vanadium diphosphide (VP2) (P6/mmm) was studied in vdW-DF-cx, where its average volume per atom equals 13.0 Å³/atom.